According to PBEsol + defect scattering theory, zirconium disilicide [Cmcm] (remark: not checked against measurements) has a ρ0 per at.% excess Si (dilute limit, Zr vacancies) of 65.1 micro-ohm cm.

According to PBEsol + defect scattering theory, dizirconium silicide [I4/mcm] (remark: not checked against measurements) has a ρ0 per at.% excess Si (dilute limit, Si_Zr antisites) of 28.5 micro-ohm cm.

At the RPBE + defect scattering theory level, rhodium silicide [Pnma] (remark: not checked against measurements; this defect holds the excess only above a site fraction of about 2e-10 at 400 °C; only the initial slope, as a whole at.% may add far less) shows a ρ0 per at.% excess Si (dilute limit, Si_Rh antisites) of 170 micro-ohm cm.

According to r2SCAN + defect scattering theory, titanium disilicide [Fddd] (cell axes in order of increasing length a, b, c) (remark: not checked against measurements; a host atom left its site as it relaxed; another form has nearly the same energy) has a dilute-limit defect resistivity per 1 at.% Si excess, compensated by interstitial Si (Si_i) of 26.5 micro-ohm cm.

According to RPBE + defect scattering theory, scandium monosilicide [Cmcm] (remark: not checked against measurements; this defect holds the excess only below a site fraction of about 5e-10 at 400 °C) has a ρ0 per at.% excess Si (dilute limit, Sc vacancies) of 81.8 micro-ohm cm.

At the r2SCAN + defect scattering theory level, zirconium monosilicide [Cmcm] (remark: not checked against measurements; this defect holds the excess only below a site fraction of about 2e-10 at 400 °C) shows a ρ0 per at.% excess Si (dilute limit, Zr vacancies) of 110 micro-ohm cm.

According to r2SCAN + defect scattering theory, molybdenum disilicide [I4/mmm] (remark: not checked against measurements; only the initial slope, as a whole at.% may add far less) has a ρ0 per at.% excess Si (dilute limit, Mo vacancies) of 123 micro-ohm cm.

According to r2SCAN + defect scattering theory, palladium monosilicide [Pnma] (remark: not checked against measurements; this defect holds the excess only above a site fraction of about 2e-02 at 400 °C) has a ρ0 per at.% excess Si (dilute limit, Si_Pd antisites) of 32.2 micro-ohm cm.

At the r2SCAN + defect scattering theory level, diplatinum silicide [I4/mmm] (remark: not checked against measurements; this defect holds the excess only above a site fraction of about 1e-02 at 400 °C; spin-orbit coupling would change it) shows a ρ0 per at.% excess Si (dilute limit, Si_Pt antisites) of 18.6 micro-ohm cm.

According to RPBE + defect scattering theory, niobium disilicide [P6₂22] (remark: not checked against measurements; this defect holds the excess only below a site fraction of about 7e-04 at 400 °C) has a ρ0 per at.% excess Si (dilute limit, Nb vacancies) of 111 micro-ohm cm.

At the PBEsol + defect scattering theory level, pentamolybdenum trisilicide [I4/mcm] (remark: not checked against measurements; this defect holds the excess only below a site fraction of about 1e-08 at 400 °C) shows a residual resistivity per at.% of excess Si, dilute limit, with Mo vacancies on the 4b Mo site of 106 micro-ohm cm.

According to RPBE + defect scattering theory, yttrium monosilicide [Cmcm] (remark: not checked against measurements; this defect holds the excess only above a site fraction of about 3e-10 at 400 °C) has a residual resistivity increase per atomic percent of excess Si in the dilute limit, with Si antisites displaced off-centre from the Y site accommodating the off-stoichiometry of 47.1 micro-ohm cm.